Calculations on Ag₂CdGeSe₂Te₂ (space group #5) with G0W0@r²SCAN (with r²SCAN's spin-orbit coupling added) yield a calculated direct bandgap E_g,dir (G0W0 with SOC) of 0.53 eV and a calculated ΔE_g (direct minus fundamental, SOC-corrected G0W0) of 0.00 eV.
With G0W0@r²SCAN (with r²SCAN's spin-orbit coupling added), we obtain for Al₂S₈Zn₅ (space group #119) a calculated direct bandgap E_g,dir (G0W0 with SOC) of 4.07 eV and a calculated ΔE_g (direct minus fundamental, SOC-corrected G0W0) of 0.00 eV.
With G0W0@r²SCAN (with r²SCAN's spin-orbit coupling added), we obtain for O₆PbTi₂ (space group #12) a calculated direct bandgap E_g,dir (G0W0 with SOC) of 2.42 eV and a calculated ΔE_g (direct minus fundamental, SOC-corrected G0W0) of 0.22 eV.
With G0W0@r²SCAN (with r²SCAN's spin-orbit coupling added), we obtain for AgAlTeS (space group Cc) a calculated direct bandgap E_g,dir (G0W0 with SOC) of 2.66 eV and a calculated ΔE_g (direct minus fundamental, SOC-corrected G0W0) of 0.00 eV.
Calculations on GeS2 (space group C2/c) with G0W0@r²SCAN (with r²SCAN's spin-orbit coupling added) yield a calculated direct bandgap E_g,dir (G0W0 with SOC) of 3.24 eV and a calculated ΔE_g (direct minus fundamental, SOC-corrected G0W0) of 0.00 eV.
With G0W0@r²SCAN (with r²SCAN's spin-orbit coupling added), we obtain for Bi2AsS2 (space group P-1) a calculated direct bandgap E_g,dir (G0W0 with SOC) of 1.25 eV and a calculated ΔE_g (direct minus fundamental, SOC-corrected G0W0) of 0.34 eV.
Calculations on ordered Ga₀.₅Al₀.₅Sb (space group #160) with G0W0@r²SCAN (with r²SCAN's spin-orbit coupling added) yield a calculated direct bandgap E_g,dir (G0W0 with SOC) of 0.88 eV and a calculated ΔE_g (direct minus fundamental, SOC-corrected G0W0) of 0.00 eV.
With G0W0@r²SCAN (with r²SCAN's spin-orbit coupling added), we obtain for Ag2S3 (space group Fdd2) a calculated direct bandgap E_g,dir (G0W0 with SOC) of 2.08 eV and a calculated ΔE_g (direct minus fundamental, SOC-corrected G0W0) of 0.04 eV.
With G0W0@r²SCAN (with r²SCAN's spin-orbit coupling added), we obtain for Cs2GeI4 (space group I4/mmm) a calculated direct bandgap E_g,dir (G0W0 with SOC) of 1.43 eV and a calculated ΔE_g (direct minus fundamental, SOC-corrected G0W0) of 0.00 eV.
Calculations on Ca₂Ge (space group #62) with G0W0@r²SCAN (with r²SCAN's spin-orbit coupling added) yield a calculated direct bandgap E_g,dir (G0W0 with SOC) of 0.92 eV and a calculated ΔE_g (direct minus fundamental, SOC-corrected G0W0) of 0.00 eV.
With G0W0@r²SCAN (with r²SCAN's spin-orbit coupling added), we obtain for RbAuS3 (space group C2/c) a calculated direct bandgap E_g,dir (G0W0 with SOC) of 3.50 eV and a calculated ΔE_g (direct minus fundamental, SOC-corrected G0W0) of 0.20 eV.
Calculations on Ag2HgGeTe2Se2 (space group C2) with G0W0@r²SCAN (with r²SCAN's spin-orbit coupling added) yield a calculated direct bandgap E_g,dir (G0W0 with SOC) of 0.37 eV and a calculated ΔE_g (direct minus fundamental, SOC-corrected G0W0) of 0.00 eV.
With G0W0@r²SCAN (with r²SCAN's spin-orbit coupling added), we obtain for Ga₄In₂O₉ (space group #165) a calculated direct bandgap E_g,dir (G0W0 with SOC) of 4.24 eV and a calculated ΔE_g (direct minus fundamental, SOC-corrected G0W0) of 0.09 eV.
Calculations on SrCaGe (space group P4/nmm) with G0W0@r²SCAN (with r²SCAN's spin-orbit coupling added) yield a calculated direct bandgap E_g,dir (G0W0 with SOC) of 1.16 eV and a calculated ΔE_g (direct minus fundamental, SOC-corrected G0W0) of 0.06 eV.
Calculations on BiInO4 (space group P2/c) with G0W0@r²SCAN (with r²SCAN's spin-orbit coupling added) yield a calculated direct bandgap E_g,dir (G0W0 with SOC) of 1.17 eV and a calculated ΔE_g (direct minus fundamental, SOC-corrected G0W0) of 0.02 eV.
With G0W0@r²SCAN (with r²SCAN's spin-orbit coupling added), we obtain for LiNbO3-type MgO₃Sn a calculated direct bandgap E_g,dir (G0W0 with SOC) of 4.99 eV and a calculated ΔE_g (direct minus fundamental, SOC-corrected G0W0) of 0.12 eV.
Calculations on Bi₂Te₃ (space group #12) with G0W0@r²SCAN (with r²SCAN's spin-orbit coupling added) yield a calculated direct bandgap E_g,dir (G0W0 with SOC) of 0.29 eV and a calculated ΔE_g (direct minus fundamental, SOC-corrected G0W0) of 0.10 eV.
With G0W0@r²SCAN (with r²SCAN's spin-orbit coupling added), we obtain for Ba₃In₂O₆ (space group #139) a calculated direct bandgap E_g,dir (G0W0 with SOC) of 3.08 eV and a calculated ΔE_g (direct minus fundamental, SOC-corrected G0W0) of 0.60 eV.
Calculations on tetragonal CaO₃Ti perovskite with G0W0@r²SCAN yield a calculated direct bandgap E_g,dir (G0W0 with SOC) of 4.17 eV and a calculated ΔE_g (direct minus fundamental, SOC-corrected G0W0) of 0.01 eV.
Calculations on Cs₂O₂Pb (space group #2) with G0W0@r²SCAN (with r²SCAN's spin-orbit coupling added) yield a calculated direct bandgap E_g,dir (G0W0 with SOC) of 3.37 eV and a calculated ΔE_g (direct minus fundamental, SOC-corrected G0W0) of 0.00 eV.
With G0W0@r²SCAN (with r²SCAN's spin-orbit coupling added), we obtain for ordered Cd₀.₅Zn₀.₅Se (space group #115) a calculated direct bandgap E_g,dir (G0W0 with SOC) of 2.00 eV and a calculated ΔE_g (direct minus fundamental, SOC-corrected G0W0) of 0.00 eV.
With G0W0@r²SCAN (with r²SCAN's spin-orbit coupling added), we obtain for AuLaS₃Sr (space group #63) a calculated direct bandgap E_g,dir (G0W0 with SOC) of 2.60 eV and a calculated ΔE_g (direct minus fundamental, SOC-corrected G0W0) of 0.00 eV.
With G0W0@r²SCAN (with r²SCAN's spin-orbit coupling added), we obtain for ordered Mg₀.₅Hg₀.₂₅Cd₀.₂₅S (space group #121) a calculated direct bandgap E_g,dir (G0W0 with SOC) of 3.11 eV and a calculated ΔE_g (direct minus fundamental, SOC-corrected G0W0) of 0.00 eV.
Calculations on PbSe₄Tl₂Zr (space group #15) with G0W0@r²SCAN (with r²SCAN's spin-orbit coupling added) yield a calculated direct bandgap E_g,dir (G0W0 with SOC) of 1.90 eV and a calculated ΔE_g (direct minus fundamental, SOC-corrected G0W0) of 0.75 eV.